Calculated properties

Compound	Space group	System	Theory	Result
tetragonal TaAgGa	P4/nmm	-	PET-MAD-S 1.6 (machine-learned potential)	lowest optical phonon frequency at Γ (imaginary shown as negative) 50.94 1/cm
orthorhombic InGa2Al2As5	Imm2	-	LDA	calculated direct gap E_g,dir 0.515 eV
NaLi2MoF6	R-3	-	HSE06	calculated bandgap 4.5 eV
monoclinic InGaAs2	Cm	(001) in-plane biaxial strain of +1.5%	r²SCAN+rVV10	V/N 26 Å^3/atom